First-principles data

Calculations on InAsS [#11] with r2SCAN+rVV10 yield a modulus of rigidity of 23 GPa and a Young's modulus E of 57 GPa.
Calculations on Cd2HgTe3 [#156] with r2SCAN+rVV10 yield a modulus of rigidity of 13 GPa and a Young's modulus E of 37 GPa.
With r2SCAN+D4, we obtain for rhombohedral aluminum carbide a modulus of rigidity of 126 GPa and a Young's modulus E of 304 GPa.
Calculations on tantalum trisulfide [#12] with r2SCAN meta-GGA yield a modulus of rigidity of 17 GPa and a Young's modulus E of 42 GPa. Measurements on TaS3 (orthorhombic, C2221) find a Young's modulus of 350 GPa (298 K, along chain axis, vibrating reed).